Formula; Symmetry; Case; Functional; Remark; Result
PtNi3; Cmmm; neutral Ni-on-Pt antisite, 32-atom cell, Ni-rich; r²SCAN+rVV10; doubtful: it includes the strain energy of another functional's geometry; formation enthalpy 0.18 eV
CmCl3; #176; (10-10) surface plane, 12.7 Å thick layer; PBEsol; -; "average nearest-neighbor distance ⟨dNN⟩ 2.815 Å; distance between the top and bottom atomic planes of the slab 11.61 Å; minimum interatomic distance 2.761 Å"
Se6TiV2; -; iron incorporated on the vanadium sublattice in a sheet, 1 of 6 replaced; r2SCAN; doubtful; vacuum work function 5.23 eV
Ga6MgZr; #123; neutral gallium-on-magnesium antisite, 32 atoms per supercell, pure elements as reference; MACE-MPA-0 (machine-learned potential); -; formation enthalpy 0.51 eV
Mn2Na3O6Sb; #12; zinc incorporated on the manganese sublattice, 1 of 6 replaced; r²SCAN+rVV10; -; "net spin magnetic moment per cell 5 Bohr magnetons; largest on-site spin moment 4.375 Bohr magnetons"
Sc2MnRh5B2; P4/mbm; V substituting for Mn, 1 in 4; r2SCAN; not the ground state; "cell length a 9.312 Å; lattice constant c 3.054 Å; average distance from the dopant site to its 8 nearest neighbors 2.581 Å; relative change in volume per atom -0.133 %"
Ba8Ga2Zn; #12; (110) surface plane, 11.0 Å thick layer; r2SCAN; -; surface energy γ 0.44 J m-2
CaScSe2; #129; (100) surface plane, 4.0 Å thick layer; r2SCAN; -; theoretical energy band gap 0.00 eV
Cu5La; #216; neutral copper vacancy (6-fold site), 24-atom supercell; PBEsol; -; electronic DOS in a window of about ±0.4 eV centered on the Fermi energy 0.468 states/eV per atom
CdClI; -; bromine incorporated on the chlorine sublattice in a sheet, 1 of 12 replaced; r2SCAN; -; electron affinity 3.37 eV
Bi4S2Sb2Te7; #1; nanosheet, 2-layer-thick film; LDA; doubtful; ionization potential 5.51 eV
C2NTi9Zn3; #164; -; PET-MAD-S 1.6 (machine-learned potential); -; "G_VRH 63.65 GPa; aggregate Young's modulus Y (VRH) 168.2 GPa; largest normal-mode wavenumber at the simulation cell's Brillouin-zone center 719.1 cm-1; formation energy referenced to the Pm-3m phases of Ti3ZnN and Ti3ZnC -4.629 meV per atom; Voigt-Reuss-Hill Poisson ratio ν_VRH 0.321; polycrystalline longitudinal sound velocity 6.764 km/s"
spinel Mg2O4V; -; chlorine incorporated on the oxygen sublattice, 12.5% Cl substitution; r2SCAN; doubtful: the run may have ended in a false, metastable or unconverged electronic or spin state; "electronic DOS in a window of about ±0.4 eV centered on the Fermi energy 0.340 states/eV per atom; largest on-site spin moment 1.430 Bohr magnetons"
InSb2Zr; #38; -; MACE-MPA-0 (machine-learned potential); -; "G_VRH 28.17 GPa; aggregate Young's modulus Y (VRH) 74.19 GPa; Voigt-Reuss-Hill Poisson ratio ν_VRH 0.317; polycrystalline longitudinal sound velocity 3.755 km/s; vt (polycrystal) 1.945 km/s; Debye temperature ΘD from the average sound velocity 221.5 K"
Mo4NbTi; #65; -; PBEsol; -; B0 230 GPa
BaCu8P4; #2; -; r2SCAN; -; "cell length a 3.842 Å; b-axis lattice constant 7.421 Å; lattice constant c 7.425 Å; crystal density 6.470 g/cm^3; average nearest-neighbor distance ⟨dNN⟩ 2.359 Å; minimum interatomic distance 2.255 Å"